* Ba2CuP2 (space group Cmc21), +4.5% shear strain between [100] and [001]: r²SCAN mean distance to the nearest neighbour 2.661 Å, shortest distance from P to its first shell of neighbours 2.282 Å, longest distance from P to its first shell of neighbours 2.323 Å
* triclinic NbSe3 (space group P-1), on the lattice of NbS3: r2SCAN+D3(BJ) mean distance to the nearest neighbour 2.523 Å, mean distance from the Se site to its first shell of neighbours 2.586 Å
* monoclinic Al2TeSe4 (space group C2/m), on the lattice of Ga2TeSe4: HSE06+D3 mean distance to the nearest neighbour 2.429 Å, mean distance from the Al site to its 4 nearest neighbours 2.419 Å
* ilmenite-type CaSnO3, +0.75% shear strain between [0001] and [1-100]: HSE mean distance to the nearest neighbour 2.099 Å, shortest distance from Ca to its first shell of neighbours 2.290 Å, longest distance from Ca to its first shell of neighbours 2.482 Å